GLLB-SC run on monoclinic ordered Sc0.5Al0.5N in C2/m finished: computed Eg^dir = 3.878 eV
revPBE0 run on tetragonal GaPt2Hf2Sb in I-42d finished: computed Eg^dir = 1.944 eV
r2SCAN+D3(BJ) run on CsRb2KF4 in Imm2, on the lattice of CsRb2AgF4 finished: computed Eg^dir = 5.669 eV
hybrid DFT (HSE06) run on tetragonal ZrZnCu2Se4 in I-42m, +4.5% shear strain between [001] and [100] finished: computed Eg^dir = 1.835 eV